Crystal	Space group	System	Functional	Remark	Surface energy [J m-2]
GeNaSbTe3	P3m1	(10-11) face	r2SCAN	-	0.23
B3N6NaSr4	Im-3m	(211) face	r2SCAN	may be polar	1.30
AlNi3O6	P-3m1	(10-12) face	r2SCAN	-	0.87
Hf2Sb3Sc3	P6_3/mcm	(11-22) face	r2SCAN	-	1.27
CuSb2Sm	P4/nmm	(201) face	PBEsol	-	0.98
HfCuGeAs	P4/nmm	(110) surface	r2SCAN	-	1.36
Heusler Co2FeGe	Fm-3m	(211) surface	r2SCAN	-	2.26
GaLa3Te6	Cmc2_1	(111) face	r²SCAN+rVV10	-	0.55
LuMn2O5	Pbam	(100) face	r2SCAN	-	1.20
AgOSc3	I4/mcm	(100) face	r²SCAN+rVV10	-	1.82
skutterudite Ir2S3Sn3	-	(10-11) face, alt. termination	r2SCAN	may be polar	1.01
LaOS	Cmce	(100) face	r2SCAN	-	0.67
B4NbW2	Immm	(017) face	r2SCAN	-	2.71
Hg3Te4Tl2	C2/c	(111) face	r²SCAN+rVV10	-	0.32
ordered In0.75Ga0.25Sb	P-43m	(210) face	r²SCAN+rVV10	perhaps lowered by a distortion	0.49
InP3O9	Cc	(111) surface	r2SCAN	may be polar	0.99
K4O5Re	I4	(110) face	r2SCAN	perhaps lowered by a distortion	0.34
Ca4InRh	C2/c	(11-1) face	r2SCAN	-	0.63
ordered CaTe0.75S0.25	R3m	(11-20) face	r2SCAN	-	0.36
Cd3O4Sr	Cmmm	(201) face	r2SCAN	-	0.59
15R-SZn	-	(11-20) face	r²SCAN+rVV10	-	0.65
Be3Ta2Zn	P6_3/mmc	(10-12) face	r²SCAN+rVV10	-	3.07
SSbSc2	Pnma	(210) face	r²SCAN+rVV10	-	1.15
As3In4Se	I-42m	(112) face	r²SCAN+rVV10	-	0.45